Simulation summary

According to r²SCAN, FeCoAl2 [I4/mmm] has a mean atomic spin moment of iron including its induced spin density of 1.82 Bohr magnetons and a mean atomic spin moment of cobalt including its induced spin density of 0.50 Bohr magnetons.